DFT results

Formula	Symmetry	System	Theory	Remark	Highest-frequency Γ mode without LO–TO splitting [cm^-1]
AuPS2	Cm	-	rVV10	without LO-TO splitting	624
Sr$_4$HfPbO$_8$	P2/m	shear strain of +2.25% between the [001] and [010] directions	DFT (PBEsol)	without LO-TO splitting	617